{"compound": "perovskite SrTiO3 with 1 Mg for Sr in 8 formula units", "system": "stress-free, space group Amm2, pseudocubic axes a ≤ b ≤ c", "method": "PBEsol on r2SCAN+rVV10 geometries", "remark": "not checked against measurements", "mean Ti Born charge Z* parallel to a [e]": 6.96, "mean Born charge of titanium in the b direction [e]": 6.21, "mean Ti Born charge Z* parallel to the c axis [e]": 6.21, "mean O Born charge Z* parallel to a [e]": -3.13, "mean Born charge of oxygen in the b direction [e]": -2.92, "mean O Born charge Z* parallel to the c axis [e]": -2.92}
{"compound": "amorphous In-Ga-Zn-O (In:Ga:Zn = 1:2:1)", "system": "hydroxyl's H at interstitial H (charge -1; with two electrons trapped on metals)", "method": "LAK on r2SCAN geometries", "remark": "such values missed their lab check, which had only other elements; a learned potential made the glass; some sites may ionize in a larger cell; most sites include a lasting rearrangement of the glass; most sites are probably less stable than at charge +1", "²H quadrupole coupling e²qQ/h (C_Q), average magnitude over 16 sites [MHz]": 0.240, "lower end of the range of ²H C_Q magnitudes at 16 sites [MHz]": 0.168, "largest ²H NMR quadrupolar coupling magnitude C_Q in a set of 16 sites [MHz]": 0.303, "1σ spread in the magnitude of C_Q(²H) across 16 sites [MHz]": 0.053, "magnitude of the ²H NQCC C_Q, 3-site average for O–H groups bound through O to 1 Ga and 1 Zn [MHz]": 0.248, "magnitude of the ²H NQCC C_Q, 5-site average for O–H groups bound through O to 1 In and 1 Ga [MHz]": 0.217}
{"compound": "InGaZnO₄ in the amorphous phase", "system": "O atom (bonded to 2 In and 1 Ga; to 3 In and 1 Ga without the defect; 2.24 Å from the defect) at an O vacancy (charge +2; the missing O was bonded to 3 In and 1 Ga; nearest metals In at 2.1 Å, Ga at 2.3 Å, In at 2.5 Å, In at 3.0 Å and Ga at 3.3 Å)", "method": "HSE06 on r2SCAN geometries", "remark": "such values missed their lab check; a learned potential made the glass; includes a lasting rearrangement of the glass", "C_Q (e²qQ/h) of ¹⁷O [MHz]": 6.40}
{"compound": "O + Xe system (two neutral atoms in free space)", "system": "lowest state found, E_int/V_nn, with V_nn the nuclear repulsion energy", "method": "scalar-relativistic r2SCAN", "remark": "not checked against measurements", "Coulomb screening function at an internuclear distance of 0.5 Å": 0.0695, "Coulomb screening function at an internuclear distance of 0.6 Å": 0.0477, "Coulomb screening function at an internuclear distance of 0.7 Å": 0.0339, "Coulomb screening function at an internuclear distance of 0.8 Å": 0.0245, "Coulomb screening function at an internuclear distance of 0.9 Å": 0.0173, "Coulomb screening function at an internuclear distance of 1 Å": 0.0117}
{"compound": "GaN (P63mc) with Sn on 2.78% of the Ga sites (1.2×10²¹ cm⁻³)", "system": "periodic array of neutral dopants, at the undoped r2SCAN lattice, no spin-orbit coupling", "method": "HSE06 on r2SCAN geometries", "remark": "not checked against measurements", "carrier group velocity at the Fermi surface divided by that of the pristine host band, corrected for the array's zone folding": 0.96, "band-unfolding weight on the Fermi surface [%]": 78, "Sn contribution to the band at the Fermi level [%]": 8.8, "wavefunction weight of the undoped band on the replaced atom at k_F [%]": 1.0}
{"compound": "W(110) whose terrace holds 5.3 Cl atoms per nm²", "system": "etch step *WO2Cl + *Cl → WO2Cl2(g) (the W is an adatom, and takes Cl from the terrace), lateral cell area of 1.13 nm²", "method": "rev-vdW-DF2//r2SCAN+rVV10", "remark": "not checked against measurements", "energy change of reaction through to fully separated products [eV]": 4.00, "surface reaction energy before product desorption [eV]": 0.90, "desorption energy of the volatile product [eV]": 3.10, "reaction energy to the adsorbed product in its lowest form found [eV]": -0.24, "product desorption energy from the most stable adsorption geometry found [eV]": 4.24}
{"compound": "diffusion of the Ni vacancy along the coincidence interface of Si-terminated NiSi2(111) with Ti-terminated TiN(111)", "system": "commensurate 7:12 interface supercell, rotated 10.9°, TiN strained -2.8%/-2.8%", "method": "DFT-r2SCAN", "remark": "this method missed its lab check; an idealized interface", "barrier height for diffusive migration along [1̄01] [eV]": 1.57, "barrier height for diffusive migration along [12̄1] [eV]": 1.57, "lowest activation energy for migration along the boundary minus that in the bulk [eV]": -0.66, "migration barrier in the easiest direction minus the bulk's, plus the segregation energy [eV]": -1.06}
{"compound": "the gas-phase reaction Hf(CH3O)(MeCp)2(CH3) + cyclo[NHSiH2NHSiH2] → Hf(NHSiH2NHSiH2CH3)(CH3O)(MeCp)2", "system": "second reactant: a molecular model of a silazane ring of two Si; surface modeled: silicon nitride", "method": "r2SCAN-D4//ωB97X-D3(BJ)", "remark": "not checked against measurements; a structure keeps a stray imaginary mode", "298 K activation enthalpy for the singlet channel measured from the separated-reactant asymptote [kJ/mol]": 63.5}
{"compound": "the gas-phase dissociative ionization e⁻ + Si(NEt2)2 → Si(NEt2) + NEt2⁺ (rearranged) + 2 e⁻", "method": "B2GP-PLYP-D3(BJ)//ωB97X-D3(BJ)", "remark": "not checked against measurements", "0 K thermochemical limit for the reaction [eV]": 8.53}
{"compound": "gaseous ClF", "system": "name: chlorine monofluoride", "method": "PBE0-D3(BJ)//ωB97X-D3(BJ)", "remark": "not checked against measurements", "IE_v [eV]": 12.60, "adiabatic ionization energy [eV]": 12.44, "vertical electron affinity [eV]": 0.54, "adiabatic electron affinity [eV]": 2.49, "vertical electron detachment energy of the anion [eV]": 4.38}
{"compound": "monoclinic (P21/c) ZrO2 with Mg on 3.12% of the cation sites and compensating vacancies on 1.56% of the O sites", "system": "stress-free, one quasi-random Zr31MgO63 cell", "method": "DFT-r2SCAN", "remark": "not checked against measurements", "shortest edge length of the pseudo-cubic unit cell [angstrom]": 5.159, "pseudocubic lattice parameter b_pc, with a_pc ≤ b_pc ≤ c_pc [angstrom]": 5.209, "long-axis lattice parameter of the pseudocubic cell [angstrom]": 5.332}
{"compound": "the reaction MoO2Cl2* → MoOCl2* + O* on Si-terminated Mo3Si(110)", "method": "rev-vdW-DF2", "remark": "this method missed its lab check; it probably has a faster way to split", "E_TS − E_IS, with the adsorbed reactant as initial state [eV]": 0.72, "TS energy vs. gas-phase reactant [eV]": -2.25}
{"compound": "Hf/N-terminated HfN(100) with adsorbed CH₃CHCH₂", "method": "rev-vdW-DF2", "remark": "the program warned about an electronic state", "smallest bond length between C of the adsorbate and Hf of the surface [angstrom]": 2.30, "longest carbon-hydrogen bond length in the adsorbate [angstrom]": 1.12, "longest carbon-carbon bond length in the adsorbate [angstrom]": 1.56}
{"compound": "reaction of BCl₃ with CH₃OH to form BCl₂OCH₃ and HCl in the gas phase", "method": "ωB97M-V//ωB97X-D3(BJ)", "remark": "this method missed its lab check on activation energies", "298 K activation enthalpy for the singlet channel measured from the separated-reactant asymptote [kJ/mol]": 19.1}
{"compound": "amorphous Al2O3 with 7.2 OH per nm²", "system": "MoO2Br2 adsorbed on a full inhibitor layer of aniline (bound by aniline + OH* → C6H6N* + H2O; 4.5 per nm²), less one molecule per cell,, 1.11 nm² cell, gas at 10 Pa", "method": "transition-state theory on rev-vdW-DF2//r2SCAN+rVV10", "remark": "not checked against measurements; one patch of a glass that a learned potential made; the slab has a lower form; with estimated vibrations", "base-10 logarithm of the equilibrium fractional coverage of the intact adsorbate at 400 °C, without reactions": -10.2}
{"compound": "reaction SiH(SiH₃)F-SiH₃ + H2O (Si-Si cleavage, aqueous, Si cluster model)", "system": "associative route in pure H₂O, 3 explicit waters in addition to the reactants", "method": "r2SCAN-D4/SMD//B3LYP-D4", "remark": "this method missed its lab check; in ωB97M-V/SMD it lies below a neighboring minimum, so is no barrier from that side", "relative Gibbs free energy of TS1 (Si-O bond forming and 2 H transfers, 25 °C, separated reactants set to zero) [kJ/mol]": 52.8}